Relaxed structures from a DFT study of Sc on Si's site at the C core of the 30° Shockley partial in SiC (F-43m)

They can include metastable forms and reference structures, such as a clean host or a free molecule. Learned potentials proposed many of the starting structures, and made any amorphous part.

The defect in the dipole's cell (C288ScSi287, net moment 1 μB), relaxed in r2SCAN:
576
Lattice="16.4965 -15.1155 0.7512 15.6266 15.1155 -0.6638 0 0 12.3218" pbc="T T T"
C 9.626 7.255 -0.272
Si 20.34 5.352 -0.165
C 20.324 7.227 -0.172
Si 11.409 7.86 -0.189
Si 22.092 7.864 -0.228
C 11.429 9.758 -0.171
Si 13.276 2.821 -0.082
Si 18.618 2.834 -0.073
C 13.228 4.709 -0.139
C 18.576 4.715 -0.12
Si 15.003 5.336 -0.119
C 14.989 7.224 -0.132
Si 16.766 7.85 -0.128
C 16.77 9.735 -0.106
Si 13.222 10.372 -0.111
Si 18.547 10.361 -0.125
C 18.564 12.241 -0.074
Si 16.94 0.312 0.041
C 16.861 2.197 -0.047
C 13.266 12.265 -0.043
Si 15.068 12.897 -0.023
C 9.981 -0.376 0.127
C 15.183 -0.32 0.06
Si 11.67 0.299 0.053
C 13.506 -2.837 0.171
Si 9.994 -2.252 0.232
Si 20.637 -2.191 0.186
C 22.518 -5.324 0.318
C 24.322 -2.756 0.338
Si 8.253 -4.807 0.365
Si 24.313 -4.686 0.388
C 8.273 -2.987 0.359
C 6.465 -5.391 0.452
Si 4.703 -2.241 0.553
Si 26.151 -2.19 0.637
C 4.721 -0.365 0.672
Si 3.039 0.311 0.742
C 31.676 -0.322 0.838
C 26.31 -0.29 0.922
Si 29.928 0.319 0.886
C 3.181 2.204 0.917
Si 4.993 2.805 0.933
C 5.091 4.708 1.039
Si 26.539 2.906 1.126
C 26.546 4.768 1.163
Si 6.909 5.343 1.169
Si 8.709 7.872 1.239
C 7.381 -0.491 1.269
C 24.764 2.338 1.264
C 10.533 4.696 1.33
Si 22.994 5.392 1.287
C 22.985 7.255 1.295
Si 10.616 2.788 1.436
Si 21.265 2.855 1.407
C 15.908 4.711 1.431
C 21.237 4.732 1.368
Si 12.313 5.33 1.383
Si 17.678 5.342 1.419
C 12.308 7.227 1.365
C 17.66 7.224 1.408
Si 14.093 7.85 1.405
Si 19.433 7.853 1.379
C 14.106 9.743 1.429
C 19.432 9.731 1.398
Si 15.892 10.368 1.445
C 23.132 -0.297 1.544
Si 24.756 0.529 1.45
C 8.957 2.056 1.53
C 14.194 2.195 1.485
C 19.519 2.207 1.473
Si 15.956 2.826 1.481
C 15.93 12.258 1.505
Si 17.719 12.893 1.494
C 12.534 -0.329 1.632
C 17.853 -0.317 1.594
Si 9.046 0.242 1.626
Si 14.284 0.31 1.593
Si 19.603 0.324 1.564
C 14.394 -12.902 1.685
Si 16.18 -12.272 1.663
C 16.228 -10.382 1.724
Si 18.018 -9.757 1.732
Si 16.222 -4.719 1.739
C 16.178 -2.834 1.693
Si 12.612 -2.21 1.713
Si 17.945 -2.203 1.69
Si 12.695 -9.732 1.773
C 12.692 -7.856 1.794
C 18.031 -7.864 1.76
Si 14.468 -7.23 1.762
Si 19.822 -7.241 1.795
C 14.449 -5.347 1.753
C 19.813 -5.344 1.781
Si 10.891 -4.734 1.817
Si 21.599 -4.712 1.831
C 10.86 -2.859 1.786
C 21.565 -2.815 1.771
Si 7.363 -2.296 1.843
Si 23.346 -2.174 1.803
C 23.405 -7.858 1.93
Si 9.136 -7.242 1.894
C 9.125 -5.378 1.907
C 25.219 -5.325 1.965
Si 5.579 -4.763 2.009
C 5.594 -2.898 2.039
Si 27.025 -4.731 2.107
Si 5.801 0.269 2.105
C 27.061 -2.83 2.179
Si 28.882 -2.219 2.255
C 2.178 -0.331 2.275
Si 0.436 0.315 2.322
C 29.015 -0.321 2.404
Si 27.297 0.341 2.484
C 6.007 2.15 2.457
C 27.377 2.231 2.638
Si 25.663 5.391 2.727
Si 7.874 2.718 2.824
Si 23.877 2.948 2.824
C 7.821 4.654 2.759
C 23.881 4.793 2.814
Si 9.612 5.309 2.837
C 9.609 7.226 2.808
C 22.16 2.231 2.949
C 13.23 4.708 2.944
Si 20.341 5.354 2.916
C 14.991 7.225 2.949
C 20.325 7.231 2.908
Si 11.402 7.849 2.89
Si 22.095 7.87 2.852
C 11.418 9.752 2.909
C 11.544 2.181 3.012
C 16.864 2.198 3.033
Si 13.295 2.818 3.016
Si 18.619 2.835 3.007
C 18.577 4.717 2.959
Si 15.005 5.337 2.963
Si 16.77 7.853 2.953
C 16.779 9.741 2.974
Si 13.215 10.368 2.97
Si 18.56 10.368 2.955
C 13.255 12.264 3.039
C 18.601 12.258 3.004
C 15.199 -0.322 3.138
C 20.496 -0.308 3.132
Si 16.948 0.313 3.119
Si 22.218 0.351 3.063
Si 15.055 12.895 3.058
C 17.039 -12.905 3.199
Si 13.533 -12.26 3.244
Si 18.834 -12.277 3.209
Si 15.274 -2.206 3.222
Si 11.604 0.298 3.157
C 13.565 -10.374 3.297
C 18.899 -10.384 3.275
Si 20.703 -9.769 3.323
Si 15.348 -9.747 3.274
C 15.354 -7.86 3.298
Si 11.804 -7.234 3.347
Si 17.137 -7.234 3.297
C 11.788 -5.361 3.342
C 17.122 -5.346 3.287
Si 13.554 -4.723 3.295
Si 18.903 -4.72 3.305
C 13.516 -2.843 3.252
C 18.859 -2.83 3.254
Si 9.957 -2.235 3.333
Si 20.63 -2.196 3.272
C 9.821 -0.381 3.257
C 10.032 -7.866 3.407
C 20.718 -7.866 3.35
Si 22.512 -7.234 3.434
C 22.516 -5.322 3.404
C 24.325 -2.755 3.418
C 6.458 -5.377 3.534
Si 8.219 -4.733 3.453
Si 24.314 -4.689 3.47
C 8.184 -2.821 3.456
Si 4.771 -2.241 3.621
Si 26.165 -2.201 3.716
C 4.948 -0.348 3.712
Si 3.147 0.303 3.798
C 31.643 -0.324 3.922
C 26.37 -0.31 3.999
Si 29.901 0.321 3.976
C 3.261 2.197 3.97
Si 5.085 2.809 4.019
Si 24.75 0.528 4.099
C 5.105 4.707 4.116
Si 26.541 2.909 4.212
C 26.546 4.77 4.245
C 24.774 2.334 4.34
Si 6.912 5.309 4.257
Si 8.708 7.864 4.32
C 10.523 4.688 4.416
C 21.235 4.732 4.448
Si 22.991 5.394 4.373
C 12.303 7.222 4.445
C 22.985 7.255 4.373
C 8.767 2.118 4.468
Si 10.571 2.788 4.491
Si 21.26 2.856 4.494
C 15.91 4.711 4.512
Si 12.313 5.325 4.465
Si 17.679 5.341 4.5
C 17.66 7.224 4.489
Si 14.091 7.848 4.485
Si 19.432 7.852 4.461
C 14.105 9.74 4.507
C 19.429 9.728 4.482
Si 15.893 10.368 4.522
C 23.189 -0.276 4.626
C 14.208 2.193 4.572
C 19.515 2.207 4.553
Si 15.965 2.826 4.566
C 15.932 12.258 4.577
Si 17.722 12.896 4.562
Si 16.172 -12.269 4.746
C 12.548 -0.335 4.687
C 17.843 -0.318 4.676
Si 14.294 0.308 4.659
Si 19.588 0.324 4.653
C 14.383 -12.901 4.768
C 16.224 -10.379 4.805
Si 18.015 -9.751 4.814
C 18.029 -7.86 4.841
Si 14.466 -7.23 4.844
C 14.448 -5.348 4.836
Si 16.221 -4.719 4.821
C 16.176 -2.835 4.776
Si 12.616 -2.216 4.784
Si 17.941 -2.203 4.772
Si 8.943 0.253 4.843
Si 12.694 -9.731 4.855
C 12.691 -7.856 4.876
Si 19.82 -7.238 4.877
C 19.813 -5.341 4.862
Si 10.894 -4.743 4.888
Si 21.6 -4.706 4.914
C 10.866 -2.872 4.85
C 21.571 -2.806 4.852
Si 23.359 -2.159 4.888
C 23.415 -7.888 4.995
Si 9.137 -7.247 4.956
C 9.128 -5.385 4.955
C 25.216 -5.332 5.046
Si 5.575 -4.767 5.1
C 5.579 -2.902 5.149
Si 7.34 -2.296 5.106
Si 27.02 -4.731 5.192
C 27.052 -2.827 5.269
Si 28.871 -2.214 5.34
C 2.195 -0.324 5.312
Si 0.445 0.315 5.372
Si 5.724 0.292 5.364
C 28.983 -0.315 5.498
Si 27.242 0.35 5.596
C 5.956 2.178 5.585
C 7.343 -0.492 5.688
C 27.366 2.235 5.723
C 7.807 4.671 5.847
Si 25.656 5.393 5.81
Si 7.804 2.754 5.896
Si 23.881 2.917 5.906
C 23.88 4.779 5.889
Si 9.606 5.314 5.925
C 9.607 7.227 5.889
Si 22.093 7.862 5.932
C 22.156 2.228 6.024
C 13.228 4.709 6.024
C 18.577 4.715 6.041
Si 15.005 5.336 6.043
Si 20.34 5.352 5.998
C 14.988 7.224 6.029
C 20.324 7.227 5.989
Si 11.402 7.849 5.971
Si 16.767 7.85 6.033
C 11.42 9.75 5.988
Si 13.217 10.368 6.049
Si 18.549 10.363 6.036
Si 22.24 0.349 6.132
C 11.512 2.181 6.066
C 16.866 2.197 6.118
Si 13.281 2.821 6.084
Si 18.62 2.834 6.091
C 16.771 9.736 6.055
C 18.567 12.246 6.085
C 13.261 12.263 6.114
Si 15.063 12.896 6.134
C 15.186 -0.322 6.223
C 20.5 -0.302 6.195
Si 11.675 0.297 6.219
Si 16.941 0.311 6.203
C 17.055 -12.905 6.262
Si 13.521 -12.261 6.327
Si 18.86 -12.276 6.271
C 18.903 -10.384 6.346
C 13.508 -2.84 6.335
C 18.858 -2.829 6.332
Si 15.27 -2.206 6.304
Si 20.628 -2.188 6.348
C 9.982 -0.369 6.297
C 13.562 -10.375 6.378
Si 20.705 -9.771 6.403
Si 15.345 -9.746 6.354
C 15.353 -7.86 6.378
C 20.719 -7.869 6.427
Si 11.801 -7.232 6.43
Si 17.135 -7.233 6.377
C 11.782 -5.358 6.425
C 17.122 -5.345 6.367
Si 13.55 -4.722 6.377
Si 18.902 -4.719 6.385
Si 9.994 -2.255 6.4
C 10.024 -7.854 6.489
Si 22.516 -7.248 6.509
C 22.517 -5.333 6.479
Si 8.255 -4.814 6.528
C 8.276 -2.996 6.526
C 24.318 -2.762 6.499
C 6.465 -5.393 6.612
Si 24.312 -4.691 6.551
Si 4.707 -2.233 6.706
Si 26.145 -2.179 6.807
C 4.731 -0.338 6.812
Si 3.044 0.319 6.894
C 31.668 -0.323 6.989
Si 29.918 0.32 7.044
C 26.292 -0.283 7.097
C 3.225 2.21 7.056
Si 5.055 2.818 7.12
C 5.094 4.714 7.206
Si 26.52 2.902 7.294
C 26.543 4.768 7.326
C 7.367 -0.502 7.427
C 24.749 2.349 7.418
Si 6.905 5.314 7.351
Si 8.706 7.866 7.403
C 8.78 2.146 7.489
C 10.527 4.699 7.494
C 21.238 4.731 7.53
Si 12.313 5.329 7.547
Si 22.993 5.393 7.45
C 12.304 7.225 7.526
C 22.985 7.256 7.455
Si 19.433 7.853 7.54
C 14.195 2.193 7.644
C 19.52 2.207 7.636
Si 10.567 2.804 7.564
Si 15.958 2.825 7.643
Si 21.268 2.852 7.573
C 15.909 4.71 7.592
Si 17.678 5.341 7.581
C 17.66 7.224 7.569
Si 14.091 7.849 7.566
C 14.103 9.742 7.589
C 19.431 9.73 7.558
Si 15.89 10.368 7.604
C 23.088 -0.308 7.667
Si 9.003 0.271 7.75
Si 19.599 0.323 7.726
Si 24.724 0.532 7.749
C 15.928 12.258 7.662
Si 17.716 12.893 7.65
C 14.386 -12.902 7.839
Si 16.172 -12.27 7.814
C 12.536 -0.329 7.793
C 17.85 -0.318 7.756
Si 14.287 0.309 7.755
C 16.224 -10.38 7.88
Si 18.015 -9.752 7.89
Si 12.691 -9.734 7.935
C 18.028 -7.861 7.918
Si 14.466 -7.231 7.924
C 14.449 -5.349 7.915
C 19.809 -5.344 7.94
Si 16.222 -4.72 7.901
C 10.863 -2.862 7.947
C 16.177 -2.835 7.855
C 21.555 -2.819 7.928
Si 12.614 -2.212 7.875
Si 17.943 -2.204 7.851
C 12.691 -7.858 7.956
Si 19.818 -7.239 7.955
Si 10.892 -4.737 7.979
Si 21.595 -4.711 7.989
Si 7.359 -2.301 8.005
Si 23.332 -2.163 7.953
C 23.412 -7.884 8.076
Si 9.137 -7.243 8.057
C 9.127 -5.379 8.071
C 25.218 -5.33 8.125
Si 5.577 -4.763 8.167
C 5.589 -2.896 8.195
Si 27.023 -4.731 8.269
C 27.062 -2.832 8.34
Si 5.788 0.276 8.274
Si 28.882 -2.218 8.415
C 2.174 -0.329 8.422
Si 0.431 0.316 8.472
C 29.023 -0.321 8.563
C 5.97 2.152 8.649
Si 27.296 0.328 8.652
C 27.373 2.227 8.799
C 7.809 4.667 8.925
Si 25.662 5.391 8.89
Si 7.823 2.736 8.972
Si 23.888 2.954 8.989
C 23.878 4.801 8.977
Si 9.603 5.314 9.009
C 9.607 7.229 8.97
Si 22.095 7.871 9.013
C 11.505 2.184 9.139
C 22.166 2.227 9.11
C 13.225 4.707 9.104
C 18.578 4.717 9.121
Si 15.003 5.335 9.124
Si 20.342 5.354 9.077
C 14.989 7.224 9.109
C 20.326 7.231 9.069
Si 11.401 7.85 9.053
Si 16.768 7.852 9.113
C 16.776 9.739 9.134
C 11.419 9.751 9.07
Si 13.215 10.369 9.131
Si 18.556 10.367 9.115
Si 22.222 0.337 9.217
C 16.864 2.198 9.195
Si 13.273 2.817 9.16
Si 18.62 2.834 9.17
C 13.256 12.264 9.199
C 18.593 12.254 9.162
Si 15.057 12.896 9.218
C 17.029 -12.904 9.338
Si 18.821 -12.271 9.341
C 15.2 -0.322 9.3
C 20.491 -0.308 9.293
Si 11.59 0.303 9.305
Si 16.95 0.313 9.282
Si 13.526 -12.263 9.403
C 18.894 -10.379 9.426
Si 15.347 -9.748 9.433
C 17.122 -5.346 9.449
C 13.517 -2.843 9.413
C 18.857 -2.831 9.415
Si 15.275 -2.206 9.384
Si 20.628 -2.195 9.431
C 9.804 -0.361 9.383
C 13.565 -10.376 9.458
Si 20.698 -9.762 9.488
C 15.354 -7.861 9.459
C 20.716 -7.859 9.506
Si 11.805 -7.234 9.509
Si 17.137 -7.235 9.458
C 11.79 -5.361 9.503
Si 13.555 -4.723 9.457
Si 18.902 -4.721 9.465
Si 9.95 -2.224 9.479
C 10.033 -7.864 9.569
Si 22.512 -7.23 9.585
C 22.517 -5.318 9.553
Si 8.218 -4.729 9.616
Si 24.315 -4.68 9.627
C 8.18 -2.816 9.617
C 24.329 -2.745 9.573
C 6.457 -5.374 9.694
Si 4.76 -2.247 9.778
Si 26.177 -2.189 9.882
C 4.921 -0.367 9.859
Si 3.126 0.308 9.949
C 31.649 -0.324 10.08
Si 29.908 0.319 10.135
Si 24.775 0.53 10.125
C 3.188 2.203 10.096
C 26.417 -0.315 10.193
Si 5 2.801 10.168
C 5.092 4.713 10.271
Si 26.539 2.908 10.375
C 26.551 4.773 10.407
Si 6.908 5.338 10.426
C 8.81 2.095 10.502
C 24.783 2.344 10.506
Si 22.993 5.395 10.535
C 22.985 7.257 10.537
Si 8.705 7.873 10.482
Si 10.542 2.791 10.64
C 10.523 4.697 10.574
C 21.237 4.732 10.61
Si 12.308 5.326 10.626
C 12.306 7.224 10.606
C 17.659 7.223 10.649
Si 14.091 7.848 10.645
Si 19.432 7.852 10.621
C 19.429 9.729 10.642
C 14.194 2.194 10.721
C 19.519 2.207 10.716
Si 15.956 2.826 10.721
Si 21.267 2.853 10.65
C 15.908 4.711 10.671
Si 17.678 5.341 10.66
C 14.106 9.741 10.668
Si 15.892 10.368 10.684
C 15.932 12.259 10.739
Si 17.722 12.895 10.724
C 12.54 -0.331 10.839
C 17.848 -0.318 10.842
C 23.205 -0.269 10.778
Si 14.287 0.309 10.816
Si 19.596 0.323 10.814
C 14.385 -12.902 10.924
Si 16.172 -12.27 10.9
C 16.177 -2.834 10.938
Si 12.612 -2.212 10.94
Si 17.943 -2.203 10.934
C 16.224 -10.38 10.963
Si 18.015 -9.753 10.972
Si 12.696 -9.731 11.016
C 12.694 -7.855 11.038
C 18.03 -7.86 11.001
Si 14.468 -7.229 11.005
Si 19.822 -7.236 11.036
C 14.449 -5.347 10.998
C 19.815 -5.339 11.022
Si 10.892 -4.737 11.045
Si 16.222 -4.719 10.983
C 10.861 -2.864 11.001
C 21.575 -2.805 11.009
Si 23.363 -2.145 11.038
Si 8.944 0.276 10.989
C 23.403 -7.857 11.138
Si 9.137 -7.244 11.117
C 9.127 -5.381 11.116
Si 21.604 -4.704 11.07
C 25.218 -5.323 11.204
Si 5.575 -4.763 11.26
C 5.576 -2.897 11.309
Si 7.335 -2.274 11.267
Si 27.024 -4.731 11.354
C 27.061 -2.833 11.432
Si 28.879 -2.213 11.503
C 2.193 -0.325 11.475
Si 0.444 0.315 11.535
Si 5.658 0.282 11.514
C 29.008 -0.316 11.667
Si 27.268 0.342 11.737
C 5.675 2.108 11.689
C 7.324 -0.454 11.855
C 27.378 2.232 11.884
C 7.81 4.844 11.982
Si 25.66 5.395 11.968
Si 23.894 2.916 12.05
C 23.885 4.779 12.054
Si 9.595 5.337 12.077
C 11.515 2.18 12.222
C 22.166 2.232 12.188
Sc 7.697 2.688 12.186
Si 22.263 0.358 12.277
C 17.043 -12.906 12.425
Si 18.841 -12.282 12.427
C 20.521 -0.302 12.365
Si 13.531 -12.262 12.488
C 13.567 -10.375 12.54
C 18.899 -10.387 12.507
Si 15.349 -9.748 12.516
C 15.357 -7.861 12.54
Si 17.139 -7.234 12.539
C 17.125 -5.345 12.529
Si 13.55 -4.719 12.537
Si 18.906 -4.719 12.546
C 18.864 -2.828 12.494
Si 15.268 -2.204 12.464
Si 20.703 -9.772 12.558
C 10.025 -7.852 12.649
C 20.719 -7.867 12.589
Si 11.801 -7.229 12.589
C 11.78 -5.353 12.584
Si 22.515 -7.238 12.666
